Calculated properties

Within hybrid DFT (HSE06), MgZn4Se2Te3 (space group R3m) (ε_[1-100] = +1%, uniaxial) is found to have a mean transverse strain of -0.277 %.

Within HSE06+D3, CdI2-type VI2 (ε_[1-100] = +1.5%, uniaxial) is found to have a mean transverse strain of -0.397 %.

Within hybrid DFT (HSE06), NiSnO3 (space group R-3) (ε_[11-20] = -0.75%, uniaxial) is found to have a mean transverse strain of 0.249 %.

Within r2SCAN+D3(BJ), Hf2TiSe3Te3 (space group P3m1) (+1.5% uniaxial strain along [11-20]) is found to have a mean transverse strain of -0.293 %.